Simulation summary

With HSE06-D3(BJ)//r2SCAN+rVV10, we obtain for the etch step (*Si)2SnF2 + HF(g) → (*Si)SnF3 + *SiH (HF breaking the Sn-Si back bond; once the site has reacted with 1 F2; Sn in place of the reacting Si atom) on Si(100)-2×1 with the dangling bond of every dimer atom saturated by one F (periodic slab with a lateral area of 1.18 nm²) (remark: its k-points omit Γ, so the gap may be too wide) a calculated band gap of the thin slab before the reaction step, including surface states of 1.85 eV, a vacuum-aligned HOMO level of the starting slab of -7.28 eV, a vacuum-referenced lowest unoccupied eigenvalue of the slab prior to the step of -5.43 eV, a calculated energy gap E$_g$ of the thin slab with its surface states at the transition state of 1.65 eV and a calculated HOMO–LUMO gap of the thin slab with the reaction products adsorbed, including surface states of 2.02 eV.
Calculations on the reaction O-H* + BMe3 → O-BMe2* + CH4 (first ligand exchange) on hydroxylated α-cristobalite SiO$_2$(101) (single silanols, 4.9 OH/nm²) (periodic cell with a 1.63 nm² cross section) with HSE06-D3(BJ)//r2SCAN+rVV10 yield a calculated thin-slab band gap including surface states before the reaction of 7.75 eV, a vacuum-referenced highest occupied level of the unreacted slab of -9.19 eV, a lowest unoccupied eigenvalue of the slab prior to the step (E$_{vac}$ = 0) of -1.44 eV, a calculated band gap E$_g$ of the thin slab with surface states at the transition-state geometry of 6.88 eV, a calculated thin-slab band gap with surface states for the product surface after any gaseous product has desorbed of 6.90 eV and a highest occupied orbital energy E$_{HOMO}$ of the reacted slab (vacuum level at zero, any gaseous product desorbed) of -8.19 eV.
Calculations on the etch step (*N)3Si(NH2) + HF(g) + H2O(g) → (*N)2SiF(NH2) + *NH + H2O(g) (HF breaking the Si-N back bond, with H2O as the proton's relay) on amorphous Si$_3$N$_4$ surface terminated with 4.3 NH$_2$ and 4.3 NH per nm² (reacting Si initially has N nearest neighbors at 1.73, 1.73, 1.79 and 1.79 Å and loses its bond to the one at 1.79 Å, 1.16 nm² cell) with HSE06-D3(BJ)//r2SCAN+rVV10 (remark: its edge-sharing tetrahedra may be unusually reactive; one patch of a glass that a learned potential made; one site of one small amorphous model; the surface is metastable, as it has a lower form) yield a calculated E$_{LUMO}$ − E$_{HOMO}$ of the reacted thin slab (surface states counted, any gas product removed) of 4.47 eV, a highest occupied orbital energy ε$_{HOMO}$ of the slab relative to E$_{vac}$ (post-step, any volatile product removed) of -5.39 eV and a position of the slab's lowest empty electronic level after the step and loss of any gaseous product (vacuum level set to zero) of -0.92 eV.